| Formula | Symmetry | System | Method | Remark | Result |
|---|---|---|---|---|---|
| Ru | P63/mmc, #194 | Se on Ru's site at the top of the slip by 1/3[-12-10] on (10-10) | RPBE on r2SCAN geometries | not checked against measurements | segregation energy at the site closest to the fault plane (negative = bound) -0.932 eV |
| C | Fd-3m | Re on C's site, in its lowest form at each charge | HSE06 | - | charge-state -1 relaxation volume, Fermi level pinned to the valence band edge 14.5 Å³; ΔV_rel (q = -1, EF = EC) 13.7 Å³; sensitivity of the defect formation energy to biaxial tensile strain in the (001) plane, charge state -1, electron chemical potential at the VBM -751 meV/%; linear coefficient of E_f(ε) for uniaxial stress in the [110] direction, ε > 0 in tension, charge state -1, εF at the VBM -372 meV/% |